According to AMSET without the carriers' screening of phonons (r2SCAN's bands fitted to HSE06's, with spin-orbit coupling), AgSe (silver selenide) (space group No. 61) (temperature: 300, bands: hse06, carriers: holes, doping: 19) has a thermoelectric power from AMSET for 10¹⁹ holes/cm³ at 300 K of 347 μV/K, a (S²σ)_max for hole doping (AMSET, T = 300 K) of 7.2 μW/(cm K²), a p-type PF_max (AMSET, best axis, 300 K) of 9.0 μW/(cm K²), an AMSET peak σS² along the most favorable axis divided by σS² along the least favorable axis at equal p-type doping and 300 K of 1.5 and a peak p-type ZT at 300 K with an assumed lattice thermal conductivity of 0.18. According to AMSET without the carriers' screening of phonons (r2SCAN's bands fitted to HSE06's, with spin-orbit coupling), FeTiTe (iron titanium telluride) (space group No. 216) (temperature: 300, bands: hse06, carriers: holes, doping: 19) has a thermoelectric power from AMSET for 10¹⁹ holes/cm³ at 300 K of 440 μV/K, a (S²σ)_max for hole doping (AMSET, T = 300 K) of 50.6 μW/(cm K²), a p-type PF_max (AMSET, best axis, 300 K) of 50.6 μW/(cm K²), an AMSET peak σS² along the most favorable axis divided by σS² along the least favorable axis at equal p-type doping and 300 K of 1.0 and a peak p-type ZT at 300 K with an assumed lattice thermal conductivity of 0.91. According to AMSET without the carriers' screening of phonons (r2SCAN's bands fitted to HSE06's, with spin-orbit coupling), AgScSe2 (space group Fd-3m) (temperature: 300, bands: hse06, carriers: holes, doping: 19) has a thermoelectric power from AMSET for 10¹⁹ holes/cm³ at 300 K of 343 μV/K, a (S²σ)_max for hole doping (AMSET, T = 300 K) of 15.6 μW/(cm K²), a p-type PF_max (AMSET, best axis, 300 K) of 15.6 μW/(cm K²), an AMSET peak σS² along the most favorable axis divided by σS² along the least favorable axis at equal p-type doping and 300 K of 1.0 and a peak p-type ZT at 300 K with an assumed lattice thermal conductivity of 0.30. According to AMSET without the carriers' screening of phonons (r2SCAN's bands fitted to HSE06's, with spin-orbit coupling), lead telluride (space group No. 194) (temperature: 300, bands: hse06, carriers: holes, doping: 19) has a thermoelectric power from AMSET for 10¹⁹ holes/cm³ at 300 K of 50 μV/K, a (S²σ)_max for hole doping (AMSET, T = 300 K) of 1.5 μW/(cm K²), a p-type PF_max (AMSET, best axis, 300 K) of 1.9 μW/(cm K²), an AMSET peak σS² along the most favorable axis divided by σS² along the least favorable axis at equal p-type doping and 300 K of 3.5 and a peak p-type ZT at 300 K with an assumed lattice thermal conductivity of 0.04.